vapor-phase conversion of Hf(CH3)F3 and Al(CH3)3 into Hf(CH3)2F2 and Al(CH3)2F by exchange of ligands / ωB97X-D3(BJ) / distance between the newly bonded Hf and C atoms in the first product: 2.21 Å / Hf–C Mayer bond order in the first product (new bond): 1.02 / first product's Hirshfeld charge on hafnium: 0.90 e / Al-F distance (new bond, second product): 1.67 Å / MBO of the newly formed Al–F bond in product 2: 1.06 / charge on the aluminum centre in the second product by Hirshfeld partitioning: 0.65 e